We ran r2SCAN-L on orthorhombic Mn2RhB2 (Cmmm) (sheared by +3% between the [010] and [001] axes) and found that its density of states within about 0.2 eV of the Fermi level is 0.468 states/eV per atom, its spin polarisation near the Fermi level is -6.12 % and its largest spin moment on one atom is 2.868 μB.
When tetragonal SrSnN (P4/nmm) is calculated with rVV10, the density of states within about 0.2 eV of the Fermi level is 0.216 states/eV per atom.
When tetragonal VPd2Au (P4/mmm) (-0.75% [100] uniaxial strain) is calculated with DFT (LDA), the density of states within about 0.2 eV of the Fermi level is 0.866 states/eV per atom and the mean Fermi velocity is 4.214 10⁵ m/s.
We ran DFT-HSE06 on tetragonal MgRh2NiC (P4/mmm) (under biaxial strain of -1.6% in the (110) plane) and found that its density of states within about 0.2 eV of the Fermi level is 0.077 states/eV per atom, its energy relative to the unstrained cell is 7.614 meV/atom and its mean in-plane stress, positive in tension is -6.399 GPa.
When tetragonal CuAg2SnSe4 (I-4) is calculated with DFT-PBEsol, the density of states within about 0.2 eV of the Fermi level is 0.558 states/eV per atom.
We ran DFT (LDA) on rhombohedral ordered Ge0.75Sn0.25 (R3m) and found that its density of states within about 0.2 eV of the Fermi level is 0.043 states/eV per atom.
When Zr3RhIn3Ge2 (P-62m) is calculated with r2SCAN+SOC, the density of states within about 0.2 eV of the Fermi level is 0.792 states/eV per atom.
When trigonal Mo2SnS6 (P-3m1) is calculated with DFT (LDA), the density of states within about 0.2 eV of the Fermi level is 0.278 states/eV per atom.
When orthorhombic ordered Sn0.5Ge0.4Si0.1 (Imm2) (under an applied pressure of 4 GPa) is calculated with BLYP, the density of states within about 0.2 eV of the Fermi level is 0.095 states/eV per atom.
We ran WC on rhombohedral La4Hg3Ga (R-3m) and found that its density of states within about 0.2 eV of the Fermi level is 1.406 states/eV per atom.
We ran r2SCAN+rVV10 on tetragonal V2Co3 (I4/mmm) (under an applied pressure of 4 GPa) and found that its density of states within about 0.2 eV of the Fermi level is 0.796 states/eV per atom, its spin polarisation near the Fermi level is -11.11 % and its largest spin moment on one atom is 1.617 μB.
When VRhCo4 (F-43m) is calculated with DFT-r2SCAN (remark: doubtful), the density of states within about 0.2 eV of the Fermi level is 0.945 states/eV per atom, the spin polarisation near the Fermi level is -52.56 % and the largest spin moment on one atom is 1.990 μB.
We ran DFT-PBEsol on Ni3Sn (P63/mmc) (+1.6% biaxial strain in the (10-10) plane, other dimensions held) and found that its density of states within about 0.2 eV of the Fermi level is 0.632 states/eV per atom, its energy relative to the unstrained cell is 8.451 meV/atom and its mean in-plane stress, positive in tension is 6.464 GPa.
We ran r2SCAN+SOC on HgSnBiSb (I212121) and found that its density of states within about 0.2 eV of the Fermi level is 0.107 states/eV per atom.
When rhombohedral ZrSSe (R-3m) (at the lattice parameters of PtSSe) is calculated with rVV10, the density of states within about 0.2 eV of the Fermi level is 0.119 states/eV per atom.
We ran DFT-HSE06 on Si4C3Ge (Pmm2) (+2% biaxial strain in the (001) plane, other dimensions held) and found that its density of states within about 0.2 eV of the Fermi level is 0.077 states/eV per atom and its mean in-plane stress, positive in tension is 7.525 GPa.
We ran OFR2 on B11 TiAg (sheared by +1.2% between the [100] and [001] axes) and found that its density of states within about 0.2 eV of the Fermi level is 0.422 states/eV per atom, its mean Fermi velocity is 4.267 10⁵ m/s, its energy relative to the unstrained cell is 0.515 meV/atom and its shear stress is 0.821 GPa.
When tetragonal CaGa6 (P4/mmm) (at the lattice parameters of SrGa6) is calculated with DFT-HSE06, the density of states within about 0.2 eV of the Fermi level is 0.276 states/eV per atom.
We ran r2SCAN+SOC on Ti3Zn2In (P4/mmm) and found that its density of states within about 0.2 eV of the Fermi level is 1.010 states/eV per atom.
We ran revTPSS on Mn3PtN antiperovskite (remark: not the ground state) and found that its density of states within about 0.2 eV of the Fermi level is 0.761 states/eV per atom, its spin polarisation near the Fermi level is 33.34 % and its largest spin moment on one atom is 3.189 μB.
We ran DFT-PBEsol on tetragonal ordered CaSnSb0.5P0.5 (P4mm) and found that its density of states within about 0.2 eV of the Fermi level is 0.234 states/eV per atom, its shear modulus (Hill average) is 22.82 GPa, its Young's modulus (Hill average) is 58.21 GPa, its elastic constant C11 is 75.91 GPa, its elastic constant C12 is 48.27 GPa and its elastic constant C13 is 17.90 GPa.
When CuSnP2 (I-42d) is calculated with DFT-HSE06, the density of states within about 0.2 eV of the Fermi level is 0.443 states/eV per atom.
We ran HISS+SOC on monoclinic Au4AgIn (C2/m) and found that its density of states within about 0.2 eV of the Fermi level is 0.258 states/eV per atom.
When A15 trimolybdenum silicide (Pm-3n) (at the lattice parameters of Ti3Si) is calculated with optB86b-vdW, the density of states within about 0.2 eV of the Fermi level is 0.532 states/eV per atom.
When PdAg (P-6m2) is calculated with WC, the density of states within about 0.2 eV of the Fermi level is 0.490 states/eV per atom and the mean Fermi velocity is 6.547 10⁵ m/s.
When cubic Rh2ZnAl (Fm-3m) is calculated with DFT-r2SCAN, the density of states within about 0.2 eV of the Fermi level is 0.260 states/eV per atom, the mean Fermi velocity is 8.419 10⁵ m/s, the Drude plasma energy (mean over directions) is 6.189 eV and the resistivity times mean free path, ρλ (mean over directions) is 11.46 10⁻¹⁶ Ω m².
We ran DFT-PBEsol on Sc3Ni2Zn (P4/mmm) (remark: doubtful) and found that its density of states within about 0.2 eV of the Fermi level is 0.710 states/eV per atom.
When rhombohedral BaIr2Cu (R3m) (under biaxial strain of -3.6% in the (0001) plane) is calculated with r2SCAN+SOC, the density of states within about 0.2 eV of the Fermi level is 0.919 states/eV per atom, the mean Fermi velocity is 2.891 10⁵ m/s, the energy relative to the unstrained cell is 71.74 meV/atom and the mean in-plane stress, positive in tension is -14.63 GPa.
We ran revTPSS on tetragonal Ta4NiCo (I422) (+0.5% [001] uniaxial strain) and found that its density of states within about 0.2 eV of the Fermi level is 0.945 states/eV per atom.
When tetragonal MgPbSSe (P4/mmm) (at the lattice parameters of MgCdSSe) is calculated with DFT-HSE06, the density of states within about 0.2 eV of the Fermi level is 0.019 states/eV per atom.
We ran vdW-DF3-opt1 on cubic copper(I) tetrathiophosphate (Cu3PS4) (P-43m) (at the lattice parameters of Cu3PSe4) and found that its density of states within about 0.2 eV of the Fermi level is 0.363 states/eV per atom.
We ran r2SCAN+D3(BJ) on TiSTe (R-3m) and found that its density of states within about 0.2 eV of the Fermi level is 0.366 states/eV per atom.